Computed values

compound & symmetry & case & theory & result \\
\hline
hexagonal V3Mn3Sn2 & P-6m2 & +1.6% biaxial strain in the (0001) plane, other dimensions held & PET-OMat-S (machine-learned potential) & energy relative to the unstrained cell 4.985 meV/atom; mean in-plane stress, positive in tension 3.271 GPa \\
orthorhombic Ga2AlB2N5 & Imm2 & -3.6% biaxial strain in the (001) plane & rVV10 & energy relative to the unstrained cell 32.62 meV/atom; mean in-plane stress, positive in tension -16.84 GPa \\
wurtzite SiGe & P63mc & +3% biaxial strain in the (0001) plane, other dimensions held & DFT-LDA & energy relative to the unstrained cell 23.80 meV/atom; mean in-plane stress, positive in tension 5.610 GPa \\
orthorhombic TlTaS3 & Pnma & +2.25% uniaxial strain along [100] & PET-OMat-S (machine-learned potential) & energy relative to the unstrained cell 0.761 meV/atom; uniaxial stress, positive in tension 0.403 GPa \\
SiGe3 & P-6m2 & +1% uniaxial strain along [1-100] & AM05 & energy relative to the unstrained cell 0.934 meV/atom; uniaxial stress, positive in tension 1.354 GPa \\
tetragonal KLaSn2O6 & P4/mmm & +2.4% biaxial strain in the (001) plane, other dimensions held & r2SCAN meta-GGA & energy relative to the unstrained cell 16.69 meV/atom; mean in-plane stress, positive in tension 8.222 GPa \\
tetragonal SnSi2Ge3 & I-4m2 & +1% biaxial strain in the (001) plane & DFT (PBE) & energy relative to the unstrained cell 1.739 meV/atom; mean in-plane stress, positive in tension 1.126 GPa \\
trigonal Cd5ZnTe6 & P3m1 & +2.25% biaxial strain in the (11-20) plane & PET-OMAD-S (machine-learned potential) & energy relative to the unstrained cell 6.997 meV/atom; mean in-plane stress, positive in tension 1.479 GPa \\
2H-SiC & - & +2.25% shear strain between [1-100] and [0001] & CHGNet 0.3.0 (machine-learned potential) & energy relative to the unstrained cell 0.754 meV/atom; shear stress 1.094 GPa \\
monoclinic Sr2HfRuO6 & C2/m & +3% biaxial strain in the (001) plane & MACE-MPA-0 (machine-learned potential) & energy relative to the unstrained cell 16.85 meV/atom; mean in-plane stress, positive in tension 6.747 GPa \\
trigonal HgZnTe2 & P3m1 & +0.5% uniaxial strain along [0001] & Stillinger-Weber (force field) & energy relative to the unstrained cell 0.122 meV/atom; uniaxial stress, positive in tension 0.253 GPa \\
Mg3CdF8 & Cmmm & +4.5% uniaxial strain along [100], other dimensions held & PET-OMAD-S (machine-learned potential) & energy relative to the unstrained cell 12.77 meV/atom; uniaxial stress, positive in tension 7.105 GPa \\
rhombohedral Ga5As2Sb3 & R3m & -2% biaxial strain in the (0001) plane & SevenNet-l3i5+D3(BJ) (machine-learned potential) & energy relative to the unstrained cell 6.961 meV/atom; mean in-plane stress, positive in tension -2.228 GPa \\
CrW3C2N2 & Fmm2 & +2.4% biaxial strain in the (001) plane & SevenNet-0 (machine-learned potential) & energy relative to the unstrained cell 18.97 meV/atom; mean in-plane stress, positive in tension 12.03 GPa \\
monoclinic Ni3Cu3Sn2 & Pm & +2% uniaxial strain along [100] & PET-MAD-S 1.6 (machine-learned potential) & energy relative to the unstrained cell 1.501 meV/atom; uniaxial stress, positive in tension 1.843 GPa \\
Cd3In2GeO8 & Cm & -1% biaxial strain in the (001) plane & SevenNet-0+D3(BJ) (machine-learned potential) & energy relative to the unstrained cell 1.151 meV/atom; mean in-plane stress, positive in tension -1.366 GPa \\